Task: estimate the GGA-PBE result for HfZr$_{3}$Se$_{8}$ [P-4m2].
Answer: atomic volume 24 Å³ per atom

Task: estimate the GGA-PBE result for a nanosheet of Bi$_{2}$Se$_{2}$Te (biaxial strain ε$_{∥}$ = -0.75%).
Answer: electron affinity 4.8 eV

Task: estimate the GW (G₀W₀@PBE) result for HfTiO4 [P-4m2].
Answer: calculated E$_{g}$^dir 4.034 eV

Task: estimate the GGA-PBEsol result for Ta$_{3}$Nb$_{4}$VN$_{8}$ [Cm] ((001) in-plane biaxial strain of -1.2%).
Answer: density of states within about 0.4 eV of the Fermi energy 0.117 states/eV per atom, strain-induced change in total energy 7.346 meV/atom and average in-plane stress (σ$_{xx}$ + σ$_{yy}$)/2 (tensile > 0) -9.638 GPa

Task: estimate the GGA-PBEsol result for Pt$_{2}$NiAg$_{2}$Cu$_{7}$ [Pmmm] (at p = 8 GPa).
Answer: lattice constant a 3.561 angstrom, lattice constant b 3.746 angstrom, c-axis lattice parameter 11.06 angstrom, density 12.49 g/cm³, average nearest-neighbor distance 2.526 angstrom and shortest Ag–X distance (X in the first shell) 2.539 angstrom

Task: estimate the GGA-PBE result for ZrSi$_{3}$O$_{8}$ [Cm].
Answer: density 3.943 g/cm³, average nearest-neighbor distance 1.744 angstrom, lattice constant a 11.63 angstrom, lattice constant b 3.620 angstrom, c-axis lattice parameter 6.298 angstrom and interaxial angle β in the conventional cell 105.3 degrees

Task: estimate the MACE-MPA-0 (machine-learned potential) result for SnSiO$_{4}$ [C2] (under uniaxial strain of +1.5% in the [010] direction).
Answer: strain-induced change in total energy 0.716 meV/atom and σ$_{uniaxial}$ (tensile > 0) 0.838 GPa

Task: estimate the MACE-MPA-0 (machine-learned potential) result for Cu2BiCl [R3m].
Answer: incompressibility 47 GPa